Simulation summary

Task: estimate the HISS result for the Be-Sc pair (Be$_{Ga}$–Sc$_{Ga}$) in gallium mononitride (GaN) (spin state with total moment 1 μB for defect charge 0 and 0 μB for defect charge -1) (remark: such values missed their lab check).
Answer: effective mode energy in charge state 0, one-dimensional 0/-1 configuration coordinate 37 meV, Franck–Condon relaxation energy in charge state -1 after a vertical transition from charge state 0 1.18 eV, Huang–Rhys factor on the q = -1 potential energy surface, starting from the q = 0 structure 26, effective mode energy in charge state -1, one-dimensional 0/-1 configuration coordinate 43 meV and full width at half maximum of the emission band at 0 K for electron capture at charge 0 0.44 eV

Task: estimate the hybrid DFT (HSE06) result for the Ga-Zn pair (Ga$_{Zn}$–Zn$_{Ga}$) in indium gallium zinc oxide (InGaZnO$_{4}$) (P2/m) (no cation disorder, net spin moment 1 μB in charge state +1 and 0 μB in charge state 0, charge state +1 being a metastable configuration) (remark: such values missed their lab check).
Answer: effective mode energy in charge state +1, one-dimensional +1/0 configuration coordinate 22 meV, Franck–Condon relaxation energy in charge state 0 after a vertical transition from charge state +1 1.06 eV, Huang–Rhys factor on the q = 0 potential energy surface, starting from the q = +1 structure 30, effective mode energy in charge state 0, one-dimensional +1/0 configuration coordinate 30 meV and full width at half maximum of the emission band at 0 K for electron capture at charge +1 0.51 eV

Task: estimate the DFT (r2SCAN) result for Sc on Hf's site in HfZrO4 (Pc) (net spin 2 μB at charge +1 and 1 μB at charge 0) (remark: the same atoms are lower as another defect; one charge would lose its carrier to a band; such values missed their lab check).
Answer: effective mode energy in charge state +1, one-dimensional +1/0 configuration coordinate 26 meV, Franck–Condon relaxation energy in charge state 0 after a vertical transition from charge state +1 0.85 eV, Huang–Rhys factor on the q = 0 potential energy surface, starting from the q = +1 structure 19, effective mode energy in charge state 0, one-dimensional +1/0 configuration coordinate 36 meV and full width at half maximum of the emission band at 0 K for electron capture at charge +1 0.45 eV

Task: estimate the DFT (r2SCAN) result for Cd incorporated on the Zr sublattice (Cd$_{Zr}$) in m-zirconium(IV) oxide (spin state with total moment 1 μB for defect charge +1 and 0 μB for defect charge 0) (remark: the same atoms are lower as another defect; such values missed their lab check).
Answer: effective mode energy in charge state +1, one-dimensional +1/0 configuration coordinate 30 meV, Franck–Condon relaxation energy in charge state 0 after a vertical transition from charge state +1 0.99 eV, Huang–Rhys factor on the q = 0 potential energy surface, starting from the q = +1 structure 22, effective mode energy in charge state 0, one-dimensional +1/0 configuration coordinate 38 meV and full width at half maximum of the emission band at 0 K for electron capture at charge +1 0.56 eV